Simulation summary

Within DFT-HSE06, ZnAl2S4 in I-4 is found to have a calculated electronic band gap of 4.3 eV. As measured, ZnAl2S4 (layered hexagonal) has a band gap of 4.36 eV. Within DFT-r2SCAN, LuZr2CuGa2 in Cmcm (no spin) is found to have a crystallographic density D_x of 7.95 g/cc, a cohesive energy of 4.69 eV atom⁻¹ and a Fermi-level density of states of 0.934 per eV per atom. Within DFT-r2SCAN, tetragonal CeThO₄ in P4/nmm, #129 is found to have a calculated hydrostatic band-gap deformation potential (∂E_g/∂ ln V) of -3.67 eV, a dE_g/dP of 18.9 meV per GPa and a calculated direct-gap volume deformation potential a_V of -3.60 eV. orthorhombic HfCrSi in Pnma, #62 was studied in DFT-PBE, where its total magnetic moment per atom equals 0.0 μB per atom. monoclinic CsHgPO₄ in C2, #5 was studied in r2SCAN+rVV10, where its formation enthalpy equals -1.9 eV atom⁻¹. Within r2SCAN+U, monoclinic CuCrF₆ in P2/c, #13 is found to have a largest local moment of 2.22 μ_B, a volume magnetization μ_0M of 0.00 T and an energy of the lowest non-ferromagnetic order relative to the ferromagnetic state of -126 meV per magnetic atom. Within DFT-r2SCAN, orthorhombic Rb₂Li₅B₇O₁₄ in Ama2, #40 is found to have an electronic part of the relative permittivity at the r²SCAN level of 2.44. CeFeSiH in P4/nmm was studied in DFT-r2SCAN, where its crystallographic density D_x equals 6.02 g/cc, its cohesive energy equals 4.47 eV atom⁻¹ and its Fermi-level density of states equals 0.58 per eV per atom. tetragonal SrPd₂AuSb in P4/nmm, #129 was studied in DFT-r2SCAN, where its bulk modulus B equals 81 GPa. rhombohedral BaPt(BO₃)₂ in R-3, #148 was studied in r2SCAN+rVV10, where its formation enthalpy equals -2.2 eV atom⁻¹. Within DFT-r2SCAN, cubic Ra₂YTaO₆ in Fm-3m, #225 is found to have a total magnetic moment per atom of 0.0 μB per atom. Within HSEsol, Tl2CdSnTe4 in I-42m is found to have a calculated direct gap E_g^dir of 0.81 eV, a crystallographic density D_x of 7.50 g/cc and a signed distance to the hull of all other phases (positive above) of -24 meV/atom.